According to DFT (LDA), Zn substituting for Al (Zn_Al) (next to 8 Al, 2 Nb and 2 Ta) in TaNbAl6 (C2/m, #12) (substitution level 1/18) has an average DOS within approximately ±0.4 eV of the Fermi level of 0.204 states/eV per atom.
At the optB88-vdW level, a neutral Mg monovacancy (V_Mg) (site 2 of 3) in Mg3CdZn2Se6 (P3m1, #156) (36 atoms per supercell, pure elements as reference) (remark: doubtful: it includes the strain energy of another functional's geometry) shows a formation energy of 4.8 eV.
According to hybrid DFT (HSE06), an ultrathin sheet of In2TeSe (remark: doubtful) has a CBM depth below vacuum of 4.0 eV.
According to HSE06@PBE, MgZnSe2(11-20) surface (P3m1, #156) (6.1 Å thick layer) has a CBM depth below vacuum of 3.2 eV.